DFT results

tetragonal Cu2ZnSiTe4(001)/orthorhombic BiInO3(110) stack by r²SCAN+rVV10 with HSE06 band edges (remark: this method missed its lab check) → conduction offset (film less substrate) -0.24 eV
FeIr2 (space group C2/m) by r²SCAN with spin–orbit coupling → magnetic anisotropy constant 0.99 MJ/m³, magnetic anisotropy energy 0.25 meV per magnetic atom
Ca6IrPt (space group P-31c) by r2SCAN → quadrupole coupling size (Ir) 48.9 MHz, highest NQR line (Ir) 24.4 MHz, field gradient Vzz (Pt) 2.27 ×10²¹ V/m², field gradient's asymmetry (Pt) 0.00
SnAs4Te7 (space group P-3m1) by HSE06 with spin–orbit coupling → undoped Seebeck coefficient (300 K) 14 μV/K, undoped Seebeck coefficient (600 K) 30 μV/K, undoped Seebeck coefficient (900 K) 0 μV/K
ordered Zr0.5Ti1.5Fe (space group P4/mmm) by r2SCAN → magnon bandwidth 470 meV
Fe2RhO (space group P3m1) by r²SCAN with spin–orbit coupling → magnetic anisotropy constant -0.68 MJ/m³, magnetic anisotropy energy -0.10 meV per magnetic atom
CrCo2Zn2 (space group I4/mmm) by r²SCAN with spin–orbit coupling → magnetic anisotropy constant -0.078 MJ/m³, magnetic anisotropy energy -0.0097 meV per magnetic atom
bulk Janus 2H-MoSeS by HSE06 with spin–orbit coupling → undoped Seebeck coefficient with scattering by density of states (600 K) 771 μV/K
Ba3Ir4Ge16 (space group I4/mmm) by r2SCAN → lowest plasmon 13.56 eV, width of hyperbolic range 0.00 eV
Tl2PtCl6 (space group Fm-3m), hole transport by HSE06 with spin–orbit coupling → Seebeck coefficient at 900 K (doping 1e+18 per cm³) 829 μV/K, Seebeck coefficient at 900 K (doping 1e+19 per cm³) 631 μV/K, Seebeck coefficient at 900 K (doping 1e+20 per cm³) 432 μV/K, Seebeck coefficient at 900 K (doping 1e+21 per cm³) 233 μV/K
In2MoO6 (space group P42/mnm), interstitial In, in the growth that favours it most by r²SCAN with HSE06 band edges (remark: further charges may be stable) → formation energy with Fermi level in mid gap -1.76 eV
KFeMo2O8 (space group P-3m1) by r²SCAN with spin–orbit coupling → orbital moments (spins along a, Fe) 0.010 μB, orbital moments (spins along [0.50 1 0.08], Fe) 0.010 μB